Computed values

crystal  symmetry  functional  result
trigonal LiCaAu2P2  P-3m1, No. 164  r²SCAN  theoretical band gap 0.0 eV
orthorhombic CsNaCuSb  Pbcm, No. 57  r²SCAN  density 4.38 g/cm³; energy above competing phases 89 meV/atom; cohesive energy 2.40 eV/atom